Simulation summary

Lu2ScNi9 (R3m) by r2SCAN -> spin polarisation of the current, negative for the minority spin 3 %, lowest plasma frequency of any direction 2.48 eV, highest plasma frequency of any direction 3.14 eV, resistivity times mean free path 15.9 10⁻¹⁶ Ω m², resistivity times mean free path, along the best axis 14.7 10⁻¹⁶ Ω m², resistivity times mean free path, along the worst axis 19.1 10⁻¹⁶ Ω m²
TiAl3 (I4/mmm) by r2SCAN -> spin polarisation of the current, negative for the minority spin 0.00 %, lowest plasma frequency of any direction 2.26 eV, highest plasma frequency of any direction 3.77 eV, resistivity times mean free path 21.4 10⁻¹⁶ Ω m², resistivity times mean free path, along the best axis 17.0 10⁻¹⁶ Ω m², resistivity times mean free path, along the worst axis 44.2 10⁻¹⁶ Ω m²